Task: estimate the HSE06 result for a N dopant on an O site next to a N dopant on an O site (NO–NO) in monoclinic ZrO2 (P2_1/c) (charge +3, spin 1/2, on the O site with 3 Zr at a mean 2.09 Å and the O site with 3 Zr at a mean 2.09 Å, about C1 symmetry, nucleus: Zr with 5 O at 2.01 to 2.13 Å and 2 N at 2.30 to 2.36 Å, 2.3 Å from the atom with the most spin) (remark: the isotropic part lacks core polarization).
Answer: ⁹¹Zr dipolar hyperfine term T (A∥ = a_iso + 2T) -11.2 MHz